{"formula": "Cs6RbSiAs7S15", "sg": "P1", "xc": "r2SCAN+rVV10", "shear modulus μ [GPa]": 6, "modulus of elasticity in tension [GPa]": 16}
{"formula": "Ac3AsS2", "sg": "I4/mmm", "xc": "r2SCAN", "density ρ [g cm⁻³]": 7.54, "ΔE vs. competing phases [meV/atom]": 13, "cohesive energy E_c [eV/atom]": 5.36, "electronic density of states at the Fermi level N(E_F) [per eV per atom]": 0.39}
{"formula": "NbReO6", "sg": "P-42_1m", "case": "(001) face", "xc": "r2SCAN+rVV10", "ionization potential [eV]": 8.4}
{"formula": "La16Au24Al7Pb", "sg": "Fmm2", "xc": "r2SCAN", "density ρ [g cm⁻³]": 10.44, "ΔE vs. competing phases [meV/atom]": 11, "cohesive energy E_c [eV/atom]": 4.47, "electronic density of states at the Fermi level N(E_F) [per eV per atom]": 0.62}
{"formula": "sulvanite Cu3NbS4", "sg": "P-43m", "case": "Zr on Nb's site", "xc": "the study of a defect (r2SCAN, along one configuration coordinate)", "room-temperature linewidth of the acceptor emission band [eV]": 0.08}
{"formula": "LuZnAsO", "sg": "R-3m", "xc": "r2SCAN+rVV10", "E_form [eV/atom]": -2.0}
{"formula": "Sc2MnAl3", "sg": "P6_3/mmc", "xc": "r2SCAN", "E_form [eV/atom]": -0.5}
{"formula": "ordered CdTe0.5Se0.25S0.25", "sg": "Pc", "xc": "r2SCAN+rVV10", "shear modulus μ [GPa]": 14, "modulus of elasticity in tension [GPa]": 39}
{"formula": "NaMg2Hf2Zr", "sg": "P-6m2", "xc": "r2SCAN+rVV10", "E_form [eV/atom]": 0.1}
{"formula": "La6Ac2O10NF", "sg": "P2/m", "xc": "HSE06", "calculated E_g^dir [eV]": 3.57, "calculated band gap with SOC [eV]": 3.49}
{"formula": "Cs2AgAsTe4", "sg": "Fddd", "case": "(115) face", "xc": "r2SCAN+rVV10", "E_surf [J/m²]": 0.3}
{"formula": "Cs3RbTlAl3S8", "sg": "C2", "case": "substitutional Be on the Al site", "xc": "r2SCAN, against HSE06's band edges", "acceptor ionisation energy (E_A − E_V) [eV]": 1.43, "trap depth of the deepest defect level, relative to the nearest band edge [eV]": 1.43}